{"formula": "interstitial N at the coincidence interface of tetragonal MoSi2(110) with TiN(001)", "case": "lowest-energy site, one solute atom per 1.06 nm², 6:12 surface unit cell match, twist angle 1.7°, TiN strain 2.7% and -3.8%", "xc": "r²SCAN", "remark": "an idealized interface, with no sites tried inside the TiN", "shortest N-Si distance from the solute [Å]": 1.73, "shortest N-Ti distance from the solute [Å]": 2.05, "Bader charge of the N solute [e]": -2.14, "Voronoi volume of the N solute [Å³]": 10.0}